Computed values

| Crystal | Symmetry | Case | Theory | Result |
|---|---|---|---|---|
| CaMnSn intermetallic | No. 129 | at 600 kelvin | r2SCAN | third-order anharmonic force in classically sampled thermal configurations as a percent of the harmonic force 27; percent 4-phonon contribution to τ⁻¹ of heat-carrying phonons 12; wave-like tunneling share of κ_L in percent 5 |
| barium strontium zinc oxide (BaSrZnO3) | No. 63 | - | r2SCAN | electron Fröhlich coupling constant 2.19; binding energy of the electron polaron 111 meV; electron effective mass including polaronic renormalisation 0.63 m_e; α_h 5.43; polaron binding energy for holes 292 meV; mean energy of the longitudinal polar phonons 49 meV |
| Ca3LaP2N | Immm | electrons | HSE06 + spin-orbit coupling | maximum power factor divided by relaxation time at 300 K with a Seebeck coefficient magnitude of at least 100 μV/K 3.7 ×10¹⁰ W/(m K² s); maximum power factor divided by relaxation time at 600 K with a Seebeck coefficient magnitude of at least 100 μV/K 9.7 ×10¹⁰ W/(m K² s); maximum power factor divided by relaxation time at 900 K with a Seebeck coefficient magnitude of at least 100 μV/K 21 ×10¹⁰ W/(m K² s) |
| francium lanthanum fluoride (FrLaF4) | No. 62 | - | r2SCAN | heat of formation -3.94 eV per atom |